MoWS2Se2 (Pm)
functional: PET-OMAD-S+D3(BJ) (machine-learned potential)
K0: 76 GPa

Ga3B3As5N (P31m)
functional: PBEsol
K0: 109 GPa

ordered RbCl0.5I0.5 (P4/mmm)
functional: PET-OMat-S+D3(BJ) (machine-learned potential)
K0: 16 GPa

germanium
functional: Tersoff (force field)
K0: 76 GPa
measured: bulk modulus = 75 GPa (diamond, single crystal, adiabatic)

HgCdSTe (Pmm2)
functional: PBEsol
K0: 50 GPa

ordered CuBr0.5Cl0.5 (P-4m2)
functional: LDA
K0: 67 GPa

InGaAl6 (Immm)
functional: PET-OMat-S (machine-learned potential)
K0: 60 GPa

tungstia (Cmcm)
functional: r²SCAN
K0: 159 GPa
measured: WO3 (P21/c): bulk modulus = 27 GPa

InAlGaN3 (Cc)
functional: r2SCAN+D3(BJ)
K0: 185 GPa

CsCl-type AlSc
functional: PBEsol
K0: 82 GPa

Bi2SeSI2 (Pmc2_1)
functional: PET-MAD-S 1.6 (machine-learned potential)
K0: 13 GPa

FeAl3Co4 (Im-3m)
functional: PBE
K0: 186 GPa

Al2GaInSe6 (P1)
functional: PBEsol
K0: 30 GPa

ordered BeBr0.5Cl1.5 (Cm)
functional: rev-vdW-DF2
K0: 13 GPa

ordered SrIn0.5Al3.5 (C222)
functional: PBEsol
K0: 55 GPa

Cd3Na2Se2S2 (Cmm2)
functional: PET-OMAD-S (machine-learned potential)
K0: 37 GPa